1. CaYS2 (space group R-3m): DFT (r2SCAN) nearest-neighbour bond length d(Y–S) 2.78 Å, nearest-neighbour bond length d(Ca–S) 2.81 Å
2. ordered Rb1.5K0.5Po (space group P-4m2): r2SCAN+SOC valence-band spin splitting Δ_v 3 meV, coefficient α of the SOC-induced valence-band spin splitting 0.06 eV Å, energy separation of the spin-split conduction bands 0.00 meV
3. Mg5ZrZn6 (space group Cmmm): DFT (r2SCAN) density of states at the Fermi level 0.33 per eV per atom
4. Y2Co4InGe3 (space group P-4m2): DFT (r2SCAN) Y 4d PDOS per atom integrated over occupied states 2.1, E_F-referenced center of mass of the occupied Y 4d partial DOS -2.56 eV, Co 3d PDOS per atom integrated over occupied states 7.9, E_F-referenced center of mass of the occupied Co 3d partial DOS -1.83 eV, In 5s PDOS per atom integrated over occupied states 1.1, E_F-referenced center of mass of the occupied In 5s partial DOS -6.33 eV
5. CdSb2 (space group I4122): r2SCAN+rVV10 bulk elastic modulus 36 GPa
6. CuCrIrO6 (space group P-31c): hybrid DFT (HSE06) theoretical bandgap energy 0.85 eV
7. ordered Rb0.5Na0.5AgCl2 (space group I222): r2SCAN+rVV10 absolute value of the nuclear quadrupole coupling constant of sodium 0.662 MHz, Na NQR frequency ν_NQR (highest line) 0.370 MHz, EFG V_zz (Ag) -14.5 ×10²¹ V/m², Ag-site field-gradient asymmetry parameter 0.57, EFG V_zz (Cl) 10.3 ×10²¹ V/m², Cl-site field-gradient asymmetry parameter 0.15
8. CuMn2O4 (copper manganite) (space group Imma): hybrid DFT (HSE06) theoretical bandgap energy 1.53 eV